[r²SCAN] Al2As6In5P [Imm2, orthorhombic], Sn-on-In substitution (site 2 of 5), 1 in every 10 substituted: lattice parameter a = 4.219 Å, lattice parameter b = 4.218 Å, c-axis lattice parameter = 42.01 Å, avg. dopant–NN distance (4 neighbors) = 2.684 Å, ΔV/V (per-atom volumes) = 1.198 %